rock-salt PbSe, ruthenium interstitial defect (Ru$_{\mathrm{i}}$) by r2SCAN+rVV10 with HSE06 band edges (remark: a lower state may be missing; a charge may not be stable; this method missed its lab check on levels) => zero-phonon transition energy for electron capture by the q = +2 defect 0.52 eV, E$_{rel}$ (e⁻ capture at q = +2) 0.29 eV, mean phonon energy ħω for electron capture at q = +2 14 meV, lower-bound estimate of the Huang–Rhys parameter S for electron trapping in charge state +2 20.3, classical barrier height E$_b$ for radiationless electron capture at defect charge +2 0.05 eV
alpha-quartz GeO2 (space group P3121), Rh on Ge's site by HSE => zero-phonon transition energy for electron capture by the q = +1 defect 3.29 eV, E$_{rel}$ (e⁻ capture at q = +1) 1.29 eV, mean phonon energy ħω for electron capture at q = +1 85 meV, classical barrier height E$_b$ for radiationless electron capture at defect charge +1 0.77 eV, luminescence band maximum for radiative capture of an electron by the defect with charge +1 2.00 eV, emission linewidth at room temperature for electron capture by the +1 charge state 0.81 eV
α-NbO$_2$ (space group I4$_1$/a), fluorine on the oxygen site (F$_{\mathrm{O}}$), Wyckoff position 16f, coordinated by 3 Nb at 2.08 Å on average by HSE (remark: a lower state may be missing; may be too shallow; this method missed its lab check on levels) => ZPL energy for hole capture by the 0 charge state 1.16 eV, relaxation energy for hole capture in charge state 0 0.52 eV, mean energy of the phonons coupled to hole capture by a centre of charge 0 76 meV, S (Huang–Rhys, lower bound) for h⁺ capture at q = 0 6.8, classical activation energy for non-radiative capture of a hole by the defect with charge 0 0.20 eV, E$_{em}$ (radiative h⁺ capture, initial charge 0) 0.64 eV
Ga3AlP4 (space group P-43m), Hf on Ga's site, an ordered alloy by HSE (remark: this method missed its lab check on levels) => ZPL energy for hole capture by the 0 charge state 1.61 eV, relaxation energy for hole capture in charge state 0 0.09 eV, E$_{em}$ (radiative h⁺ capture, initial charge 0) 1.52 eV, full width at half maximum of the emission band at room temperature for hole capture at charge 0 0.16 eV